Compound & Space group & Case & Method & Remark & Surface energy γ [J/m²] & lab value \\
\hline
Co$_{2}$Pd intermetallic & I4/mmm & (110) surface, film thickness 7.4 Å & PET-OMat-S (machine-learned potential) & - & 1.9 & - \\
titanium tin oxide (TiSnO$_{4}$) & Cmmm & (010) surface, film thickness 10.0 Å & MACE-MPA-0 (machine-learned potential) & - & 0.8 & - \\
C49 TiSi2 & Cmcm & (001) surface, 3.6 Å film & PW91 & doubtful: it includes the strain energy of another functional's geometry & 1.6 & - \\
tungsten molybdenum nitride (WMoN$_{2}$) & P$\bar{6}$m2 & (11$\bar{2}$0) surface, film thickness 4.3 Å & PET-OMAD-S (machine-learned potential) & - & 2.3 & - \\
beta-GaAlO3 & C2/m & (100) surface, 5.9 Å film & MACE-MPA-0 (machine-learned potential) & - & 0.6 & - \\
thortveitite-type Sc$_{2}$Si$_{2}$O$_{7}$ & - & (110) surface, film thickness 15.4 Å & DFT-PBEsol & doubtful: it includes the strain energy of another functional's geometry & 1.1 & - \\
aluminum tantalum oxide (AlTaO$_{4}$) & C2/m & (001) surface, film thickness 12.4 Å & WC & doubtful: it includes the strain energy of another functional's geometry & 0.9 & - \\
orthorhombic NiGe & - & (010) surface, film thickness 6.9 Å & DFT (LDA) & doubtful: it includes the strain energy of another functional's geometry & 1.8 & - \\
Ni2GeSi & P21/m & (010) surface, 5.1 Å film & DFT-PBE & - & 1.5 & - \\
titanium niobium aluminum carbide (TiNbAlC) & P$\bar{6}$m2 & (11$\bar{2}$0) surface, film thickness 6.1 Å & DFT (r2SCAN) & - & 2.7 & - \\
SiC3 & R3m & (11-20) surface, 8.5 Å film & DFT (r2SCAN) & doubtful: it includes the strain energy of another functional's geometry & 2.3 & - \\
wurtzite GaAs & - & (10$\bar{1}$0) surface, film thickness 13.8 Å & DFT-PBEsol & - & 0.6 & GaAs (zinc-blende, F-43m): surface energy = 0.86 J/m² ((110) face) \\
Bi$_{2}$O$_{2}$Te & I4/mmm & (101) surface, film thickness 3.8 Å & MACE-MPA-0 (machine-learned potential) & - & 0.4 & - \\
CsI & Fm-3m & (001) surface, 7.6 Å film & DFT-PBE & doubtful: it includes the strain energy of another functional's geometry & 0.1 & - \\
molybdenum arsenide (MoAs$_{2}$) & C2/m & (100) surface, film thickness 15.8 Å & DFT-PBEsol & - & 1.3 & - \\
stishovite (SiO$_{2}$) & - & (001) surface, film thickness 8.1 Å & PBE+D3(BJ) & doubtful: it includes the strain energy of another functional's geometry & 2.9 & SiO2 (phase not stated): mean surface energy = 0.287 J/m² \\